Calculated properties

formula  space group  system  functional  shortest Ga–As bond length at peak stress among bonds present in the unstrained crystal [Å]  maximum Ga–As bond length at peak stress (bonds as defined in the unstrained crystal) [Å]  shortest Al–As bond length at peak stress among bonds present in the unstrained crystal [Å]  maximum Al–As bond length at peak stress (bonds as defined in the unstrained crystal) [Å]
GaAs  F-43m  ordered alloy with Al on 1 of 4 Ga sites, neutral Ga3AlAs4 cell of symmetry P-43m, in tension along [111], other stresses relaxed  r2SCAN meta-GGA  2.47  2.83  2.48  2.75